formula & symmetry & system & method & remark & result \\
\hline
SnGe5 & P63mc & neutral Ge vacancy (site 4 of 5), 48-atom cell, Ge-rich & PBEsol & doubtful & defect formation energy 1.1 eV \\
CdHg$_3$Zn$_2$S$_6$ & P3m1 & neutral S antisite on the Hg site (site 3 of 3), 36-atom supercell, elemental reference states & HSE06 & - & defect formation energy 2.5 eV \\
NbSe$_2$ & P6$_3$/mmc & substitutional Zn on the Nb site (site 1 of 2), 1 of 12 replaced & HSE06+D3(BJ) & - & density of states within about 0.4 eV of the Fermi level 0.470 states/eV per atom \\
Nb$_2$Ni$_9$Cu & P4/mmm & - & PBEsol & - & density of states within about 0.4 eV of the Fermi level 0.689 states/eV per atom \\